compound & case & functional & remark & mean absolute ⁶⁷Zn quadrupolar coupling constant C_Q over 4 sites where that atom is Zn [MHz] & min abs(C_Q) of ⁶⁷Zn over 4 sites where the atom is Zn [MHz] & upper end of the range of ⁶⁷Zn C_Q magnitudes across 4 sites occupied by zinc [MHz] & 1σ variation over 4 Zn sites in the unsigned ⁶⁷Zn NMR quadrupolar coupling C_Q [MHz] & mean abs(C_Q) of ⁷¹Ga for 16 sites with Ga as that atom [MHz] & lowest gallium-71 quadrupolar coupling magnitude C_Q across 16 sites where the atom is gallium [MHz] \\
\hline
a-InGaZnO (In:Ga:Zn = 3:2:1) & metal atom (of those within 4 Å) whose 1s level changes most at interstitial H (charge +1) & r²SCAN & such values missed their lab check; a learned potential made the glass; some sites include a lasting rearrangement of the glass & 33.6 & 11.5 & 53.7 & 20.0 & 19.2 & 12.3 \\